With rVV10, we obtain for a V_N[0] center in MoN (#194) (32-site supercell, μ_N at the N-rich limit) (remark: doubtful: it includes the strain energy of another functional's geometry) a formation energy of 1.0 eV.
With DFT-r2SCAN, we obtain for the (100) surface plane of ordered In0.6Ga0.4As (#44) (4.2-Å-thick slab) an ionization energy of 5.4 eV.
With vdW-DF-cx, we obtain for a Nb_Hf center (next to 6 S) in ordered HfS1.5Se0.5 (#156) (biaxial ε_∥ = -1.5% on (0001), doping level 1/8) (remark: doubtful) a net spin moment of the cell of 0.484 μB and a largest spin moment on one atom of 0.283 μB.
Calculations on the (11-20) surface plane of ZnCd2S2Se (#156) (6.2-Å-thick slab) with AM05 yield an electron affinity of 3.6 eV.
Calculations on the (111) surface plane of RuGe2 (#225) (13.5-Å-thick slab) with DFT-PBEsol yield a work function of 4.7 eV.
Calculations on the (11-20) surface plane of InAuTe2 (#156) (9.3-Å-thick slab) with DFT-PBE yield a surface energy of 0.1 J/m².
With WC, we obtain for RuCo3 (#221) (remark: doubtful: it includes the strain energy of another functional's geometry) an energy of mixing from Co and Ru in the Fm-3m structure of 105.2 meV/atom.
With PBEsol+U, we obtain for CaCrO4 (I41/amd) an electron effective mass of 1.36 electron masses.
Calculations on the (010) surface of TaNb2N3 (Cm) (4.4 Å film) with DFT-PBE yield a density of states within about 0.2 eV of the Fermi level of 0.873 states/eV per atom.
With DFT-PBE, we obtain for the (100) surface plane of CoLiAs (#129) (9.4-Å-thick slab) a work function of 4.2 eV.
Calculations on the (10-10) surface plane of wurtzite ZnO (#186) (8.5-Å-thick slab) with HSE06@PBE yield a calculated smallest direct gap of 2.629 eV. Measurements on bulk ZnO (P63mc) find a band gap of 3.25 eV.
With HSEsol, we obtain for GaAlAsSb (P3m1) a calculated band gap of 0.8 eV.